DFT results

Calculations on a Zn atom (bonded to 4 O; 2.75 Å from the defect) at an O vacancy holding one H (charge -1; as H on metal; the missing O was bonded to 1 In and 2 Ga; nearest metals Ga at 1.6 Å, Ga at 1.8 Å, In at 2.3 Å, Zn at 3.2 Å and Zn at 3.2 Å) in low-density a-InGaZnO₄ model with ρ = 4.75 g·cm⁻³ with LAK on r2SCAN geometries (remark: such values missed their lab check; a learned potential made the glass; metals trap two of the electrons, and in HSE06 such forms are almost never as stable as charge +1) yield a ⁶⁷Zn C_Q of 22.5 MHz.

Calculations on a self-supporting film (orientation (110), thickness 0.67 nm) of rhodium (Rh) (space group Fm-3m) (5-atomic-layer slab, ordered F adsorption on the top side at a coverage of 9.8 × 10¹⁴ atoms/cm²) with DFT-r2SCAN (remark: this method missed its lab check on elements' work functions; magnetic here, unlike the bulk, perhaps spuriously) yield an average work function of the top and bottom surfaces of 5.93 eV.

With transition-state theory on rev-vdW-DF2//r2SCAN+rVV10, we obtain for MoO2Cl2 adsorbed on a full inhibitor layer of butylphosphonic acid (bound by BuPO3H2 + OH* → PC4H10O3* + H2O; 3.4 per nm²) on a-MoO₃ with 4.1 OH/nm² (Mo native oxide model) (cell footprint 1.46 nm², gas pressure set to 10 Pa) (remark: not checked against measurements; one patch of a glass that a learned potential made; with estimated vibrations) a common logarithm of the fraction of sites occupied by the intact molecule at equilibrium at 400 °C, disregarding reactions of -10.2.

With harmonic transition-state theory on rev-vdW-DF2, we obtain for the reaction Ti(CH3C(CH3)O)* → Ti* + CH3C(CH3)O* on Si-terminated C54-TiSi2(111) (remark: this method missed its lab check on barriers; the barrier may be too low, as DFT didn't follow the whole path) a log10 k_fwd (s⁻¹) at 200 °C of -3.5, a log10 k_fwd (s⁻¹) at 300 °C of -0.8, a log10 k_fwd (s⁻¹) at 400 °C of 1.2 and a log10 of the backward rate constant in site⁻¹ s⁻¹ at 300 °C and unit coverages of 7.2.

Calculations on the gas-phase silylation MoH2Cp2 + SiH4 → MoH2(SiH3)Cp + CpH with ωB97X-D3(BJ) yield a reaction entropy change ΔS at 298 K and a pressure of 1 bar of 72.4 J/(mol K) and a ZPE correction to ΔH_rxn of -5.0 kJ mol⁻¹.

With DD-RSH-CAM, we obtain for the point defect Ca(Sn) in ordered inverse spinel zinc orthostannate (space group P4₁22) a r_min(Ca–O), charge state q = +2 of 2.13 Å, a distance of the Ca atom from the lattice site, charge +2 of 0.34 Å, a r_min(Ca–O), charge state q = +1 of 2.17 Å, a distance of the Ca atom from the lattice site, charge +1 of 0.26 Å, a r_min(Ca–O), charge state q = 0 of 2.19 Å and a distance of the Ca atom from the lattice site, charge 0 of 0.23 Å.

Calculations on Se on O's site in anatase TiO2 (space group I41/amd) with DD-RSH-CAM yield a r_min(Se–O), charge state q = +6 of 1.68 Å, a distance of the Se atom from the lattice site, charge +6 of 1.93 Å, a r_min(Se–O), charge state q = +2 of 1.87 Å, a distance of the Se atom from the lattice site, charge +2 of 1.11 Å, a r_min(Se–Ti), charge state q = 0 of 2.36 Å and a distance of the Se atom from the lattice site, charge 0 of 0.77 Å.

With r2SCAN ΔSCF on r2SCAN+rVV10 geometries, we obtain for a C atom (in C5H5Ru; bonded to H, 2 C and Ru; one of 5 alike) of the adsorbed product of the step O-H* + RuCp2 → O-Ru(C5H5)* + CpH on (0001)-oriented α-Al₂O₃ with its surface hydroxylated to 15.3 bridging OH per nm² (adsorbate coverage of 0.73 per nm²) (remark: its lab check passed, but had no case like this; the product may have lower forms) an EB(C 1s) (adsorbate-free surface E_vac = 0, calibrated to one experimental line) of 288.65 eV.

With DFT-r2SCAN, we obtain for an ordered alloy with Zn on 1 of 16 Si sites in Si (space group Fd-3m) (neutral Si15Zn cell of symmetry F-43m, in shear on (111) along [11-2], other stresses relaxed) an E_strain at shear strain γ = 1.4% of 0.5 meV/atom, an E_strain at shear strain γ = 3.5% of 2.7 meV/atom, an E_strain at shear strain γ = 7% of 10.6 meV/atom, an E_strain at shear strain γ = 10.5% of 24.0 meV/atom, an E_strain at shear strain γ = 14% of 43.2 meV/atom and an E_strain at shear strain γ = 17.5% of 67.9 meV/atom.

With LAK on r2SCAN geometries, we obtain for an O atom (bonded to 3 In; 3.63 Å from the defect) at interstitial H (charge +1; as a hydroxyl; nearest metals Ga at 2.5 Å, Ga at 2.6 Å, In at 2.7 Å, In at 2.8 Å and In at 2.9 Å) in In-Ga-O in the amorphous phase (In:Ga at. ratio 2:1) (remark: such values missed their lab check; a learned potential made the glass) an electric quadrupole coupling constant C_Q of the O-17 nucleus of 3.99 MHz.

With PBEsol + Boltzmann transport with a constant mean free path, we obtain for ZrMoGe (space group Pnma) (relaxed using the r2SCAN functional, b the shortest axis and c the longest) (remark: the same calculation in r2SCAN missed its lab check) a Hall carrier density at 295 K from the absolute value of the average Hall coefficient of 3.31 ×10²² cm⁻³ and a Hall mobility per nm of mean free path at 295 K of 0.900 cm² V⁻¹ s⁻¹.

Calculations on the reaction O-H* + ZrCp(NMe2)3 → O-Zr(C5H5)(NMe2)2* + HNMe2 (first ligand exchange) on amorphous HfO₂ with 6.7 OH groups per square nanometer (1.19 nm² supercell) with RPBE//r2SCAN+rVV10 (remark: r2SCAN+rVV10 missed its lab check on barriers; a barrierless path may exist; one patch of a glass that a learned potential made) yield a forward reaction barrier from the adsorbed state of 0.18 eV and a transition state energy with respect to the isolated reactants of 0.93 eV.

With rev-vdW-DF2 on r2SCAN+rVV10 geometries, we obtain for Ga single atom on pristine 1H-phase WSe₂ monolayer, free-standing (remark: the same calculation in r2SCAN+rVV10 missed its lab check) a binding energy at the most stable site, relative to the free atom (positive = bound) of 0.76 eV and a transition-state energy for penetration relative to the free atom of 2.96 eV.

Calculations on the point defect Cr(La) in hexagonal lanthanum oxide (energetically preferred configuration in each charge state) with DFT-r2SCAN (remark: not checked against measurements) yield an Ω_rel for q = +1 with EF at the valence-band maximum of -1.6 Å^3 and a charge-state +1 relaxation volume, Fermi level pinned to the conduction band edge of -1.3 Å^3.

Calculations on polar o-HfO₂ with 3.12% of the cations replaced by Pb and 1.56% of the O sites left vacant as compensation (stress-free, single Hf₃₁PbO₆₃ special quasirandom structure, collective polarization reversal through the nonpolar tetragonal intermediate) with r2SCAN+rVV10 (remark: not checked against measurements; the tetragonal structure is no minimum here, so the path may pass by others) yield a ferroelectric switching barrier of 85.2 meV per formula unit, an energy difference between the reversed and initial states at fixed dopant positions of 44.1 meV per formula unit and a half the switched polarization along c of 49.2 μC/cm2.

With r2SCAN-D4//ωB97X-D3(BJ), we obtain for gaseous GaCl(NH3) (name: amminechlorogallium) (remark: not checked against measurements; the ion is at best metastable) a VDE (anion optimizes to a loose complex of fragments) of 0.62 eV.

With TASK on r2SCAN geometries, we obtain for 3C-SiC (space group F-43m) doped with 1.8×10²¹ cm⁻³ Te occupying 3.7% of the Si sites (neutral impurities periodically arranged on sites of -43m symmetry, undoped crystal's r2SCAN cell dimensions, no spin-orbit interaction) (remark: the same calculation in HSE06 missed its lab check; another form is close in energy, and other methods may prefer it) a computed band gap change of the undoped host at the same electron concentration in a jellium background of -0.102 eV, an optical effective mass for the same electron doping modelled by a uniform neutralising background instead of dopants of 0.392 mₑ and an unscreened plasma frequency of the undoped host with the same number of electrons in a jellium background of 3.55 eV.

With rev-vdW-DF2, we obtain for Nb(cyclo[CCHCHCHCH])Cp adsorbed on Si-terminated NbSi2(10-12) a net charge of the adsorbed species by Bader analysis of -0.23 e, an adsorption-induced work function change at a coverage of one adsorbate per 2.05 nm² of -1.02 eV and a wavenumber of the stiffest harmonic adsorbate mode of 3155 1/cm.

Calculations on the reaction Hf(NEtMe)4 → C12H31HfN4* + H* (by C-H scission; Hf(NEtMe)4 = tetrakis(ethylmethylamido)hafnium) at a full inhibitor layer of acetic acid (bound by AcOH → C2H3O2* + ½ H2; 6.7 per nm²) on clean (111) surface of copper (cell footprint 1.48 nm², gas pressure set to 10 Pa) with transition-state theory on r2SCAN+rVV10 (remark: not checked against measurements; a product has no bond to the surface, and might desorb; assumes that the H is carried off; the inhibitors move aside, over an unknown barrier; with estimated vibrations) yield a common logarithm of the net per-site reaction rate in s⁻¹ at 150 °C, competition from other reactions ignored of -24.6, a common logarithm of the net per-site reaction rate in s⁻¹ at 250 °C, competition from other reactions ignored of -20.7 and a common logarithm of the net per-site reaction rate in s⁻¹ at 350 °C, competition from other reactions ignored of -18.0.

Calculations on the reaction SiH4(g) + H* → SiH3* + H2(g) (exchange with a surface group; the molecule's Si atom gives one of its own H atoms to the leaving group, and takes the surface's) at a surface Si atom on Si₀.₇₅Ge₀.₂₅(001)-2×1 with H surface coverage, in-plane lattice constant fixed to that of Si (ε = −1.0%) (2.36 nm² supercell) with HSE06-D3(BJ)//r2SCAN+rVV10 (remark: not checked against measurements; one random arrangement of the alloy) yield a forward reaction barrier from the adsorbed state of 2.37 eV, a transition state energy with respect to the isolated reactants of 2.07 eV, a reverse barrier from the adsorbed products of 2.40 eV and an overall reaction barrier, maximum energy rise from any state to a subsequent state, including product desorption of 2.37 eV.

With ωB97M(2)//PBE0-D3(BJ), we obtain for the gas-phase reaction B(OEt)3 + H2S → B(OEt)2(SH) + EtOH (remark: not checked against measurements; the barrier from the reactants' complex may be much higher) a ΔH^‡ at 298 K for one step, referenced to isolated reactants of 118.7 kJ mol⁻¹.

With r2SCAN+rVV10, we obtain for the reaction Pd* + 2 Cl* + PMe3(g) → Pd vacancy + PdCl2(PMe3)(g) at a top Pd atom (originally bonded to 4 Cl) on alpha-PdCl₂(110) (1.55 nm² supercell) (remark: not checked against measurements) an overall reaction energy, normalized per atom removed of 1.94 eV.

Calculations on the point defect F(P) in B3 aluminum phosphide (charge state +2, F relaxed off-center) with DFT-r2SCAN yield a length of each of the 2 shortest F–Al contacts, counting neighbors of F and of its unrelaxed position of 1.91 Å, a F–Al bond-stretching force constant k (2 closest Al among the neighbours of F and of its original site) of 2.4 eV/Å², a F···Al contact distance for the 3rd to 4th closest of the Al atoms adjacent to F or to its site before relaxation of 3.50 Å and a F–Al stretching force constant for the 3rd to 4th nearest Al among the neighbors of F and of its initial site of -0.4 eV/Å².

With B2GP-PLYP-D3(BJ)//ωB97X-D3(BJ), we obtain for the gas-phase dissociative electron attachment e⁻ + Ru(OMe)2 → Ru(OMe) + OCH3⁻ (remark: not checked against measurements) a thermochemical onset at 0 K of 2.01 eV.

With r2SCAN on HSE06 geometries, we obtain for N(O)–v(O) in rutile germanium dioxide (space group P4₂/mnm) (charge +2, spin 1/2, about C2v symmetry, nucleus: N with 3 Ge at 1.86 to 2.11 Å, part of the defect and with the most spin) (remark: in a test radical the isotropic part was over 25% off the all-electron value) an isotropic ¹⁴N hfcc of 63.8 MHz and a nitrogen-14 anisotropic hyperfine parameter (A∥ − a)/2 of 42.6 MHz.

With DFT-r2SCAN, we obtain for La on Sr's site in tetragonal SrTiO3 (space group I4/mcm) (charge +1) an atoms-in-molecules (AIM) charge of one oxygen atom 4.8 Å from the defect's center of -1.30 e.

Calculations on an O vacancy with added 2 F near the interface of amorphous HfO2 on amorphous In2O3 (5.4 Å into the amorphous HfO2 from interface 1) with DFT-r2SCAN (remark: one site in one model; a nearby site is lower; a lower state of another sort isn't counted; a lower structure may be missing; not checked against measurements) yield an E_bind (>0 if bound) with respect to 2 separate F_i at 5.1 Å inside a-HfO₂, EF at the a-In₂O₃ valence-band maximum of 4.01 eV, a binding energy (positive if bound) relative to 2 separate atoms of interstitial F 5.1 Å into the amorphous HfO₂, Fermi level at mid-gap of amorphous In₂O₃ of 4.01 eV and a binding energy of 2 F atoms relative to separate interstitials 5.1 Å into amorphous HfO₂ (positive if bound), Fermi level at the amorphous In₂O₃ conduction-band edge of 4.01 eV.

With PBEsol on r2SCAN geometries, we obtain for a single Cs atom inserted into an amorphous SiN:H network with 20 at.% H (net charge +1, mean of the cells) (remark: not checked against measurements; the glass is a bond-switching model; the guest binds to a flaw of the glass in some cells) a barrier to diffuse 10 Å from its lowest-energy site of 4.43 eV.

Calculations on the gas-phase reaction SiCl3(CH2CH2CH3) + Si(OH)(OSiH3)3 → Si(OSiH3)3(OSiCl2(CH2CH2CH3)) + HCl (second reactant: a molecular model of a lone silanol; surface modeled: silica) with ωB97X-D3(BJ) yield a reaction entropy change ΔS at 298 K and a pressure of 1 bar of -68.2 J/(mol K) and a ZPE correction to ΔH_rxn of -6.9 kJ mol⁻¹.

With ωB97M-V//ωB97X-D3(BJ), we obtain for the gas-phase dissociation Zn(OH)(Me-amd)⁻ → Zn(Me-amd) + OH⁻ (Me-amd: N,N'-dimethylacetamidinato) (remark: not checked against measurements; the ion is at best metastable; a dipole-bound anion wouldn't show in this basis) a D(0 K) of 2.27 eV.

Calculations on CCHCHC(C)CC adsorbed on Ir(211) with optB88-vdW//rev-vdW-DF2 (remark: the same calculation in rev-vdW-DF2 missed its lab check) yield a formation energy referenced to gas-phase CH₄ and H₂ of 8.08 eV.

With harmonic transition-state theory on r2SCAN+rVV10//rev-vdW-DF2, we obtain for CH₂C(ads) → CHC(ads) + H(ads) on Si-terminated NiSi₂(111) (remark: the same calculation in rev-vdW-DF2 missed its lab check on barriers) a log10 k_fwd (s⁻¹) at 200 °C of 0.4, a log10 k_fwd (s⁻¹) at 300 °C of 2.9, a log10 k_fwd (s⁻¹) at 400 °C of 4.6 and a log10 of the backward rate constant in site⁻¹ s⁻¹ at 300 °C and unit coverages of 6.3.